{"compound": "As2 Ca1 La1 Pd2", "space_group": "P-3m1", "system": "under uniaxial strain of +1.2% in the [11-20] direction", "method": "HSE06", "density of states within about 0.2 eV of the Fermi level [states/eV per atom]": 0.213, "energy relative to the unstrained cell [meV/atom]": 1.044, "uniaxial stress, positive in tension [GPa]": 1.288}
{"compound": "Al1 Rh1 Sr2", "space_group": "R3m", "method": "r2SCAN+D3(BJ)-ATM+SOC", "density of states within about 0.2 eV of the Fermi level [states/eV per atom]": 0.636, "mean Fermi velocity [10⁵ m/s]": 4.124}
{"compound": "Pb1 Rh2 Sn3", "space_group": "Fmm2", "system": "at 3 GPa", "method": "r²SCAN", "density of states within about 0.2 eV of the Fermi level [states/eV per atom]": 0.378}
{"compound": "Ge1 Sb1 Sc1 Te4", "space_group": "R3m", "system": "(0001) biaxial strain, ε = +1.5%", "method": "optB86b-vdW", "density of states within about 0.2 eV of the Fermi level [states/eV per atom]": 0.109}
{"compound": "Hf2 Ni1 Ru1", "space_group": "P4/mmm", "system": "in the Hf2RuRh lattice", "method": "r²SCAN", "density of states within about 0.2 eV of the Fermi level [states/eV per atom]": 0.683, "mean Fermi velocity [10⁵ m/s]": 4.067, "Drude plasma energy (mean over directions) [eV]": 4.764, "Drude plasma energy (in the basal plane) [eV]": 4.345, "Drude plasma energy (along c) [eV]": 5.506, "resistivity times mean free path, ρλ (mean over directions) [10⁻¹⁶ Ω m²]": 10.65}
{"compound": "rhombohedral vanadium(III) oxide", "system": "(11-20) biaxial strain, ε = +2%", "method": "PBEsol", "density of states within about 0.2 eV of the Fermi level [states/eV per atom]": 0.321, "spin polarisation near the Fermi level [%]": 8.85, "largest spin moment on one atom [μB]": 0.874, "energy relative to the unstrained cell [meV/atom]": 9.705, "mean in-plane stress, positive in tension [GPa]": 8.149, "expt.": "unstrained V2O3 (R-3c): ordered moment 1.2 μB (for V)"}
{"compound": "Pt1 Sn1 Y1", "space_group": "P63mc", "method": "PBEsol", "density of states within about 0.2 eV of the Fermi level [states/eV per atom]": 0.600}
{"compound": "Ge2 Nb1 Si2 Ti3", "space_group": "Pm", "method": "rMS-RPBEl", "density of states within about 0.2 eV of the Fermi level [states/eV per atom]": 0.529}
{"compound": "Au4 Ba2 Ga1 In2 Zn1", "space_group": "C222", "system": "+2% biaxial (001) strain at constant perpendicular cell length", "method": "HSE12s", "density of states within about 0.2 eV of the Fermi level [states/eV per atom]": 0.503, "energy relative to the unstrained cell [meV/atom]": 7.096, "mean in-plane stress, positive in tension [GPa]": 2.078}
{"compound": "Hf3 N1 Ta1", "space_group": "Pm-3m", "method": "rev-vdW-DF2", "density of states within about 0.2 eV of the Fermi level [states/eV per atom]": 0.573}
{"compound": "Cu5 Rh1", "space_group": "P4/mmm", "method": "PBEsol", "density of states within about 0.2 eV of the Fermi level [states/eV per atom]": 0.677, "Drude plasma energy (mean over directions) [eV]": 5.941, "Drude plasma energy (in the basal plane) [eV]": 6.568, "Drude plasma energy (along c) [eV]": 4.428, "resistivity times mean free path, ρλ (mean over directions) [10⁻¹⁶ Ω m²]": 8.180, "resistivity times mean free path, ρλ (in the basal plane) [10⁻¹⁶ Ω m²]": 6.746}
{"compound": "Ti2Se3", "space_group": "R-3c", "system": "+0.5% biaxial strain in the (0001) plane", "method": "PBEsol", "density of states within about 0.2 eV of the Fermi level [states/eV per atom]": 0.798, "energy relative to the unstrained cell [meV/atom]": 0.331, "mean in-plane stress, positive in tension [GPa]": 0.598}
{"compound": "AuIn2Sn2Sb", "space_group": "R-3m", "method": "LDA", "density of states within about 0.2 eV of the Fermi level [states/eV per atom]": 0.390}
{"compound": "ordered CuNiAs0.5P0.5", "space_group": "P4mm", "method": "AM05", "density of states within about 0.2 eV of the Fermi level [states/eV per atom]": 0.652}
{"compound": "YMg2Si2", "space_group": "C2/m", "method": "vdW-DF3-opt2", "density of states within about 0.2 eV of the Fermi level [states/eV per atom]": 0.403}
{"compound": "P2 Pt3", "space_group": "P-4m2", "method": "HSEsol", "density of states within about 0.2 eV of the Fermi level [states/eV per atom]": 0.431}
{"compound": "Ti3In", "space_group": "I4/mmm", "method": "vdW-DF", "density of states within about 0.2 eV of the Fermi level [states/eV per atom]": 0.976, "mean Fermi velocity [10⁵ m/s]": 2.395}
{"compound": "Ni2 Pt1", "space_group": "Cmcm", "method": "r²SCAN", "density of states within about 0.2 eV of the Fermi level [states/eV per atom]": 1.112, "spin polarisation near the Fermi level [%]": -76.59, "largest spin moment on one atom [μB]": 0.885}
{"compound": "Cu2 Sr1", "space_group": "P6/mmm", "method": "HSE06", "density of states within about 0.2 eV of the Fermi level [states/eV per atom]": 0.356, "mean Fermi velocity [10⁵ m/s]": 7.247, "shear modulus (Hill average) [GPa]": 19.93, "Young's modulus (Hill average) [GPa]": 51.53, "elastic constant C11 [GPa]": 75.24, "elastic constant C12 [GPa]": 36.10}
{"compound": "Rh1 Sn2", "space_group": "I4/mcm", "method": "LDA", "density of states within about 0.2 eV of the Fermi level [states/eV per atom]": 0.394}
{"compound": "Se2 Zr3", "space_group": "I4/mmm", "method": "r2SCAN+rVV10", "density of states within about 0.2 eV of the Fermi level [states/eV per atom]": 0.317}
{"compound": "Ba1 Ga4", "space_group": "I4/mmm", "method": "HSE06", "density of states within about 0.2 eV of the Fermi level [states/eV per atom]": 0.231}
{"compound": "rutile-type osmium dioxide", "system": "+3.6% shear, axes [110] and [001]", "method": "r²SCAN", "density of states within about 0.2 eV of the Fermi level [states/eV per atom]": 0.406, "Drude plasma energy (mean over directions) [eV]": 3.430, "resistivity times mean free path, ρλ (mean over directions) [10⁻¹⁶ Ω m²]": 16.77, "energy relative to the unstrained cell [meV/atom]": 5.005, "shear stress [GPa]": 4.172}
{"compound": "Ag2 Au1 Sn1", "space_group": "I-4m2", "method": "PBEsol", "density of states within about 0.2 eV of the Fermi level [states/eV per atom]": 0.237, "mean Fermi velocity [10⁵ m/s]": 9.392, "shear modulus (Hill average) [GPa]": 21.03, "Young's modulus (Hill average) [GPa]": 59.23, "elastic constant C11 [GPa]": 131.7, "elastic constant C12 [GPa]": 81.89}